Si(111):H (1 H per top Si) after H → F exchange at 2.6 sites/nm², recoil ejection of SiF from the surface, recoil: 7.678 eV to whole SiF, direction: outward normal, Si-Si bonds to surface: 3, depth of group's Si below highest atom: 1.62 Å, cell: 1.15 nm², temperature: 0 K, one trajectory; r2SCAN molecular dynamics; largest displacement of any substrate atom when the SiF fragment breaks free of the surface 0.15 Å